Computed values

In2S3 bilayer (α-In2Se3 type) with the upper layer fourfold side down on the lower layer fourfold side up, sliding from AcBbA BcCaB to AcBbA CaAbC, ε_biaxial = +4%, registry given bottom first, anions in caps
functional: LDA
remark: not checked against measurements; a change to the β form may be easier than sliding
interlayer sliding barrier: 31.48 meV per unit cell
interlayer sliding barrier per unit area: 2.298 meV/Å²

MoSSe (S-Mo-Se upward) sliding atop MoSSe (Se-Mo-S upward) from AbA BcB to AbA CaC stacking, out-of-plane pressure of 4 GPa, stacking labeled bottom to top, anions in uppercase
functional: optB86b-vdW
remark: not checked against measurements; sensitive to the choice of valence shells
interlayer sliding barrier: 40.51 meV per unit cell
interlayer sliding barrier per unit area: 4.496 meV/Å²
peak shear stress between the layers: 1210 MPa